Computed values

Compound	Case	Method	Remark	Result
hydroxylated monoclinic ZrO$_{2}$(-111) surface (4.5 bridging OH/nm²)	surface O atom (bonded to 2 H and Zr; donating an H bond to Se; 1.0 Å above the adsorbate-free surface's top heavy atom) beside reacted H2Se (split into HSe (on Zr) and H (on O)), 0.75 nm⁻² coverage	PBEsol ΔSCF on r2SCAN+rVV10 geometries	its lab check passed, but had no case like this; other products may be lower	core-level O 1s binding energy (from the vacuum level of the adsorbate-free surface, calibrated to one measured line) 537.98 eV; core-level O 1s binding-energy shift (relative to the substrate's own line) 3.15 eV
hydroxylated hexagonal La2O3(0001), with 10.0 OH per nm²	O atom (in C6H17HfN2O; bonded to H and Hf, and to La of the surface; accepting an H bond from O) of the adsorbed product of the step O-Hf(NEtMe)3* + H2O → O-Hf(NEtMe)2(OH)* + HNEtMe (earlier: Hf(NEtMe)4 binds at O-H and loses NEtMe as HNEtMe), coverage 0.83 per nm²	PBEsol ΔSCF on r2SCAN+rVV10 geometries	its lab check passed, but had no case like this; one of several forms of this termination; the surface is metastable, as it has a lower form; the product may have lower forms; a little less sure, as it converged slowly	core-level O 1s binding energy (from the vacuum level of the adsorbate-free surface, calibrated to one measured line) 534.88 eV